Simulation summary

hybrid DFT (HSE06) gives an interstitial C atom in fluorite calcium fluoride (with the pure elements as reservoirs) (remark: a lower state may be missing; not checked against measurements) a midgap formation energy of 7.91 eV, a lowest-formation-energy charge state at midgap of 1 e, a defect formation energy of the +2 charge state for EF at the valence band edge of -0.60 eV, a defect formation energy of the +1 charge state for EF at the valence band edge of 3.19 eV, a defect formation energy of the 0 charge state for EF at the valence band edge of 8.00 eV and a defect formation energy of the -1 charge state for EF at the valence band edge of 14.80 eV.
DFT (r2SCAN) predicts that a Ga atom (bonded to 4 O; 3.82 Å from the defect) at interstitial H (charge -1; as a hydroxyl; nearest metals Zn at 2.6 Å, In at 2.7 Å, In at 2.7 Å, Zn at 2.9 Å and In at 2.9 Å) in amorphous indium gallium zinc oxide with an atomic ratio of In:Ga:Zn = 2:1:2 (remark: not checked against measurements; a learned potential made the glass; it may ionize in a larger cell; metals trap two of the electrons, and in HSE06 such forms are almost never as stable as charge +1; without the cell's charged background, about 0.2 eV higher per unit of positive charge; with the core hole its sign may differ) has an initial-state Ga 1s core-level binding energy shift relative to the Ga average in the defect-free film of 0.09 eV and a Ga 1s binding energy shift in the initial-state approximation, relative to the same atom without the defect of -0.03 eV.
DFT (PBEsol) gives a single W atom adsorbed at an A-type, square-microfaceted step of Pt(111) (remark: the same calculation in r2SCAN+rVV10 missed its lab check on barriers; the adatom is metastable, as it's lower once it enters or rearranges the surface) an energy barrier for adatom hops across the upper terrace of 0.221 eV, a hopping activation energy along the base of the step of 1.185 eV, a hopping barrier for interlayer transport down the step, measured from the upper-edge site of 1.458 eV, a step-edge (Ehrlich–Schwoebel) barrier for interlayer hopping, descent saddle minus terrace saddle of 1.009 eV, a step-descent barrier by exchange, from the upper step edge of 0.075 eV and an additional step-edge barrier for exchange descent, taken as descent saddle energy minus terrace saddle energy of -0.375 eV.
DFT-LDA predicts that a 5-layer stack of BN in Ab Ba Ab Ba Ab stacking (sites lettered from the bottom, anions in capitals) (remark: not checked against measurements) has a van der Waals gap between the facing atomic planes of layers 1 and 2 from the bottom of 3.247 Å, a van der Waals gap between the facing atomic planes of layers 2 and 3 from the bottom of 3.246 Å, a van der Waals gap between the facing atomic planes of layers 3 and 4 from the bottom of 3.246 Å and a van der Waals gap between the facing atomic planes of layers 4 and 5 from the bottom of 3.247 Å.
a collision-limit estimate on ωB97M-V//PBE0-D3(BJ) gives the gas-phase reaction MoO2(NEtMe)2 → MoO2(NEtMe) + NEtMe (remark: not checked against measurements) a log₁₀ of the upper-bound high-pressure-limit rate coefficient in s⁻¹ at 200 °C of -14.2, a log₁₀ of the upper-bound high-pressure-limit rate coefficient in s⁻¹ at 300 °C of -8.1 and a log₁₀ of the upper-bound high-pressure-limit rate coefficient in s⁻¹ at 400 °C of -3.9.
transition-state theory on r2SCAN+rVV10 gives HfCl4 adsorbed on a full inhibitor layer of acetic acid (bound by AcOH + OH* → C2H3O2* + H2O; 4.1 per nm²), less one molecule per cell, on amorphous MoO3 with 4.1 OH per nm² (a model of molybdenum's native oxide) (1.46 nm² cell, gas at 10 Pa) (remark: not checked against measurements; a better pose may have been missed; a structure isn't fully relaxed; one patch of a glass that a learned potential made; the reference layer relaxed to a lower form; with estimated vibrations) a log10 of the fractional coverage of physisorbed or chemisorbed intact molecules in equilibrium with the gas at 250 °C, not counting reactions of -3.2.
DFT-LDA gives calcium- and zirconium-codoped wurtzite AlN, with 16.7% and 16.7% of cation sites occupied, respectively ((0001) film at -2% biaxial strain, one quasi-random Al32Ca8Zr8N48 cell, single domain) (remark: not checked against measurements) a stiffness coefficient C11 of 272 GPa, a stiffness coefficient C12 of 143 GPa, a stiffness coefficient C13 of 130 GPa, a stiffness coefficient C33 of 251 GPa and a stiffness coefficient C44 of 64 GPa.
RPBE gives the asymmetric 47° grain boundary (1 -1 0)/(-1 -5 2) in θ-CuAl2 (remark: not checked against measurements; sensitive to the k-points) an excess energy of the grain boundary per unit area of 0.43 J m-2.